Calculated properties

Crystal; Space group; Theory; Remark; Energy of formation [eV/atom]
Ba2Fe2Rh2BiAs3; C2, no. 5; LDA; -; -0.61
Nb3Mo4Cu; I4/mmm, no. 139; r²SCAN; -; 0.14
SrCu2Si2; I4/mmm, no. 139; rSCAN; doubtful: it includes the strain energy of another functional's geometry; -0.36
Hf2NbSb; P4/mmm, no. 123; GGA-PBEsol; -; -0.37
Cd2Hg4Se3S3; P1, no. 1; PBEsol+D3(BJ); doubtful: it includes the strain energy of another functional's geometry; -0.32
CsNaZn2P2; P4mm, no. 99; r²SCAN; -; -0.49
WTiPd4; P4/mmm, no. 123; r²SCAN; -; -0.27
Sc2HfAg; P4/mmm, no. 123; optB88-vdW; -; -0.16
In6TeS5; Cm, no. 8; r2SCAN+D3(BJ); -; -0.69
Mg4NbS5; I4/m, no. 87; HSE; -; -1.26
Al2B2AsP3; Pm, no. 6; HSE; -; -0.32
BaMnNiSbAs; C2221, no. 20; r²SCAN; -; -0.70
BaCuSn; P4/nmm; PET-OMat-S (machine-learned potential); -; -0.37
SrTlO6I; P312; LDA; doubtful: it includes the strain energy of another functional's geometry; -1.52
CaY2Cu2Au; I4mm; MACE-MPA-0 (machine-learned potential); -; -0.41
MgScGa6; P4/mmm, no. 123; N12; -; -0.36